Computed values

## hydroxylated anatase TiO2(001) surface (4.7 terminal OH/nm²), Ti atom (in C8H20N2Ti; bonded to 2 N, and to 2 O of the surface) of the adsorbed product of the step O-H* + O-Ti(NEt2)3* → (O)2Ti(NEt2)2* + HNEt2 (earlier: Ti(NEt2)4 binds at O-H and loses NEt2 as HNEt2), areal coverage of 0.78 per square nanometer
PBEsol ΔSCF on r2SCAN+rVV10 geometries results
remark: not checked against measurements; the real surface's full reconstruction is left out; the product may have lower forms; less sure for a transition metal in a compound
core-level Ti 2p3/2 binding-energy shift (relative to Ti bonded to 4 N in gaseous Ti(NEt2)4): 1.45 eV

## bare C54-phase TiSi2(001), surface Ti atom (bonded to 8 Si, and to O of the adsorbate; 0.1 Å above the adsorbate-free surface's top heavy atom) beside reacted SiMe3(OMe) (split into C3H9Si (on Si and Ti) and CH3O (on Ti)), areal coverage of 0.64 per square nanometer
r2SCAN ΔSCF on r2SCAN+rVV10 geometries results
remark: its lab check passed, but had no case like this; the thin slab distorts; the surface is metastable, as it has a lower form; other products may be lower
binding energy offset of the titanium 2p3/2 photoemission peak from the substrate's own peak: 1.03 eV
initial-state contribution to the Ti 2p3/2 core-level shift relative to the substrate peak: 1.18 eV
screening component of the substrate-referenced titanium 2p3/2 binding-energy shift: -0.15 eV

## clean (100)-oriented TiN surface, surface Ti atom (bonded to 5 N, and to Si of the adsorbate; level with the adsorbate-free surface's top heavy atom) beside intact adsorbed SiH3, areal coverage of 0.86 per square nanometer
RPBE ΔSCF on r2SCAN+rVV10 geometries results
remark: its lab check passed, but had no case like this
binding energy offset of the titanium 2p3/2 photoemission peak from the substrate's own peak: 0.07 eV